Simulation summary

Within r2SCAN+U+rVV10, Tl3Fe3O2Cl8 in Fmm2 is found to have an average volume per atom of 25 Å^3/atom.
Within r2SCAN, monoclinic LiMgRhCl6 in P2/m (element: Li) is found to have a theoretical band gap after complete Li removal of 0.00 eV.